First-principles data

With hybrid DFT (HSE06), we obtain for MoIr5 (Cmmm, No. 65) (at a pressure of 12 GPa) an electronic density of states near the Fermi level (within about 0.2 eV) of 0.481 states/eV per atom.